First-principles data

compound  space group  method  remark  result  experiment
K3 O2 Rh1  Pnma  r2SCAN  -  largest atomic moment 1.05 μB; magnetisation 0.00 T; lead of parallel spins over the best other order -3 meV per magnetic atom  -
Cu5 F1 O4  P1  HSE06  -  largest atomic moment 0.73 μB; magnetisation 0.00 T; lead of parallel spins over the best other order -19 meV per magnetic atom  -
Au2 Sb1 V1  I4/mmm  r²SCAN+rVV10  -  largest atomic moment 2.57 μB; magnetisation 0.00 T; size of the spin polarisation at Fermi level 0.00 %; lead of parallel spins over the best other order -67 meV per magnetic atom  -
N2 Ti1 V1  P6_3/mmc  r2SCAN  -  largest atomic moment 0.84 μB; magnetisation 0.00 T; size of the spin polarisation at Fermi level 0.00 %; lead of parallel spins over the best other order -32 meV per magnetic atom  -
Ti2WO7  P1  r²SCAN+rVV10  the magnetic order is undecided  largest atomic moment 0.09 μB; magnetisation 0.00 T; size of the spin polarisation at Fermi level 67 %; lead of parallel spins over the best other order 2 meV per magnetic atom  -
Nb2Mn3Al  P63/mmc  r2SCAN  -  largest atomic moment 2.83 μB; magnetisation 0.00 T; size of the spin polarisation at Fermi level 0.00 %; lead of parallel spins over the best other order -185 meV per magnetic atom  -
Co1 Ni1 Y2  I4_1md  r2SCAN  -  largest atomic moment 1.51 μB; magnetisation 0.00 T; size of the spin polarisation at Fermi level 0.00 %; lead of parallel spins over the best other order -20 meV per magnetic atom  -
Cs2 Fe1 Ni1 O4  C2  r²SCAN+U  -  largest atomic moment 3.62 μB; magnetisation 0.00 T; lead of parallel spins over the best other order -351 meV per magnetic atom  -
Co1 Ga2 O6 Pt1  P-1  r²SCAN+U  -  largest atomic moment 2.58 μB; magnetisation 0.00 T; lead of parallel spins over the best other order -4 meV per magnetic atom  -
C1 Cu1 F6  P2_1  r²SCAN+rVV10  -  largest atomic moment 0.74 μB; magnetisation 0.00 T; lead of parallel spins over the best other order -28 meV per magnetic atom  -
Cr1 Te1  P4/nmm  r²SCAN+rVV10  -  largest atomic moment 3.31 μB; magnetisation 0.00 T; size of the spin polarisation at Fermi level 0.00 %; lead of parallel spins over the best other order -16 meV per magnetic atom  Cr1 Te1 (NiAs type, P63/mmc): ordered moment = 2.45 μB (for Cr), saturation magnetisation = 0.31 T (293 K)
Mo2 O3  Fddd  r²SCAN+U  -  largest atomic moment 1.73 μB; magnetisation 0.00 T  -
Bi3 Ca5  P6_3/mcm  r²SCAN+rVV10  the magnetic order is undecided  largest atomic moment 0.07 μB; magnetisation 0.04 T; size of the spin polarisation at Fermi level 20 %  -
FePdGa3  P3m1  r2SCAN  -  largest atomic moment 2.37 μB; magnetisation 0.00 T; size of the spin polarisation at Fermi level 0.00 %; lead of parallel spins over the best other order -16 meV per magnetic atom  -
O8 Ta1 V3  C2  r²SCAN+U  -  largest atomic moment 1.42 μB; magnetisation 0.37 T; lead of parallel spins over the best other order 10 meV per magnetic atom  -
Mg1 Sc5 Si1  Cmcm  r2SCAN  the magnetic order is undecided  largest atomic moment 0.29 μB; magnetisation 0.14 T; size of the spin polarisation at Fermi level 34 %; lead of parallel spins over the best other order 4 meV per magnetic atom  -
Hf1 Nb1 Ni2  P4/mmm  r2SCAN  -  largest atomic moment 0.62 μB; magnetisation 0.00 T; size of the spin polarisation at Fermi level 0.00 %; lead of parallel spins over the best other order -8 meV per magnetic atom  -
Cr1 H2 Mg2 O5  Pbcm  r²SCAN+rVV10  -  largest atomic moment 1.38 μB; magnetisation 0.00 T  -
As2 Ge4 Mn1 Sr3  P-3m1  r2SCAN  -  largest atomic moment 4.06 μB; magnetisation 0.00 T; size of the spin polarisation at Fermi level 0.00 %; lead of parallel spins over the best other order -314 meV per magnetic atom  -
Ge1 Mn1 Ru1 Ti1  I-4m2  r2SCAN  -  largest atomic moment 3.33 μB; magnetisation 0.00 T; size of the spin polarisation at Fermi level 0.00 %; lead of parallel spins over the best other order -83 meV per magnetic atom  -
Ba1 F7 La1 Mn1  P2_12_12_1  r²SCAN+U  the magnetic order is undecided  largest atomic moment 4.25 μB; magnetisation 0.40 T; lead of parallel spins over the best other order 0.0 meV per magnetic atom  -
Cu2 F6 Fe1  Pnnn  r²SCAN+U  -  largest atomic moment 3.53 μB; magnetisation 0.41 T  -
MgSc2MoO6  R3  r2SCAN  -  largest atomic moment 1.03 μB; magnetisation 0.00 T; lead of parallel spins over the best other order -2 meV per magnetic atom  -
Hf1 Ir1 O6 Pt1  Pmn2_1  r²SCAN+rVV10  the magnetic order is undecided  largest atomic moment 0.26 μB; magnetisation 0.02 T; size of the spin polarisation at Fermi level 5 %; lead of parallel spins over the best other order 1 meV per magnetic atom  -